First-principles data

* lithium platinum boride (LiPt3B) in P-62m, #189, after r2SCAN structural relaxation: r²SCAN mean Fermi velocity 7.19 ×10⁵ m/s
* barium palladium arsenide (BaPdAs2) in Cmcm, #63, structure optimized with r2SCAN, axes chosen so that b > a > c: PBEsol mean Fermi velocity 6.70 ×10⁵ m/s
* hafnium copper silicide (Hf3Cu4Si4) in Immm, #71, crystal structure from r²SCAN, cell edges a, b, c in order of increasing length: HSE06 mean Fermi velocity 5.77 ×10⁵ m/s
* cesium in Im-3m, #229, after r2SCAN structural relaxation: r2SCAN with spin–orbit coupling mean Fermi velocity 6.34 ×10⁵ m/s
* C14 Laves phase CaCd2, after r2SCAN structural relaxation: HSE06 mean Fermi velocity 7.85 ×10⁵ m/s
* palladium gallium phosphide (Pd5GaP) in P4/mmm, #123, after r2SCAN structural relaxation: PBEsol (remark: the lattice has imaginary phonons at 295 K in one or more functionals) mean Fermi velocity 7.09 ×10⁵ m/s
* magnesium nickel silicide (MgNi6Si6) in P6/mmm, #191, after r2SCAN structural relaxation: HSE06 mean Fermi velocity 6.59 ×10⁵ m/s
* Laves phase CsBi2 in Fd-3m, r2SCAN structure: PBEsol (remark: without dispersion, so weakly bound layers or chains may lie too far apart) mean Fermi velocity 10.2 ×10⁵ m/s
* β′-AgZn in Pm-3m, r2SCAN structure: r²SCAN mean Fermi velocity 15.5 ×10⁵ m/s
* HfAu intermetallic in P4/nmm, #129, after r2SCAN structural relaxation: r2SCAN with spin–orbit coupling mean Fermi velocity 5.79 ×10⁵ m/s
* lanthanum nickel borocarbide in I4/mmm, #139, after r2SCAN structural relaxation: HSE06 mean Fermi velocity 6.95 ×10⁵ m/s
* RhBe intermetallic in Pm-3m, #221, after r2SCAN structural relaxation: r2SCAN with spin–orbit coupling mean Fermi velocity 8.47 ×10⁵ m/s
* potassium copper selenide (KCu2Se2) in I4/mmm, #139, after r2SCAN structural relaxation: LAK mean Fermi velocity 3.40 ×10⁵ m/s
* CoBe12 in I4/mmm, r2SCAN structure: PBEsol mean Fermi velocity 5.55 ×10⁵ m/s
* lithium copper germanide (LiCu2Ge) in Fm-3m, #225, after r2SCAN structural relaxation: PBEsol mean Fermi velocity 11.0 ×10⁵ m/s
* A15 Nb3Te, after r2SCAN structural relaxation: r2SCAN with spin–orbit coupling mean Fermi velocity 5.44 ×10⁵ m/s